DFT results

Compound  System  Method  Remark  log10 of the reaction rate per free site (s⁻¹) from the gas phase at 1 Torr and 100 °C  log10 of the reaction rate per free site (s⁻¹) from the gas phase at 1 Torr and 200 °C  log10 of the reaction rate per free site (s⁻¹) from the gas phase at 1 Torr and 300 °C  log10 of the reaction rate per free site (s⁻¹) from the gas phase at 1 Torr and 400 °C  log10 of the rate constant (s⁻¹) for reaction from the adsorbed state at 100 °C  log10 of the rate constant (s⁻¹) for reaction from the adsorbed state at 200 °C
(101) face of α-cristobalite (SiO2) bearing 4.9 single silanols (≡Si–OH) per square nanometre  reaction O-GaEt2* + N2O → O-GaEt(OEt)* + N2 (oxidant's insertion; following O-H* + GaEt3 → O-GaEt2* + C2H6; the grafted Ga is bonded to one O and one OH of the surface), 1.63 nm² cell  transition-state theory on rev-vdW-DF2//r2SCAN+rVV10  not checked against measurements  -16.2  -12.1  -9.3  -7.4  -8.9  -4.3